Computed values

Cd2Zn3Se5 [Imm2, No. 44] was studied in hybrid DFT (HSE06) (remark: doubtful: it includes the strain energy of another functional's geometry), where its heat of formation equals -0.8 eV atom⁻¹.